First-principles data

| crystal | case | theory | remark | result |
|---|---|---|---|---|
| gas-phase dissociation ZnMe(tBu) → ZnMe + tBu | - | CCSD(T)//ωB97X-D3(BJ) | not checked against measurements | bond dissociation energy at 0 K 2.80 eV |
| a-SiO2 with CH3 bonded to surface Si at 4.1 groups/nm² | surface Si atom (bonded to 3 O, and to O of the adsorbate; 1.5 Å below the adsorbate-free surface's top heavy atom) beside reacted NO (turned into CH3NO (with CH3 from the slab, on Si)), coverage 0.69 per nm² | r2SCAN+rVV10 | one small patch, and a learned potential made the glass; other products may be lower | shortest bond length Si-O 1.60 Å; longest bond length Si-O 1.65 Å; bond length Si-O (to the adsorbate) 1.67 Å |
| an O vacancy with added F near the interface of amorphous HfO2 on amorphous InGaZnO4 | 5.7 Å into the amorphous HfO2 from interface 1 | r²SCAN | one site in one model; a lower structure may be missing; not checked against measurements | binding energy (positive if bound) relative to interstitial F 5.5 Å into the amorphous HfO2 (Fermi level at the VBM of amorphous InGaZnO4) 1.23 eV; binding energy (positive if bound) relative to interstitial F 5.5 Å into the amorphous HfO2 (Fermi level at mid-gap of amorphous InGaZnO4) 1.23 eV |
| Pca2₁ ZrO2 with 3.12% Al on cation sites and 1.56% Cl on anion sites | stress-free, one quasi-random Zr31AlO63Cl cell | LDA | not checked against measurements | mean optical permittivity 5.46 |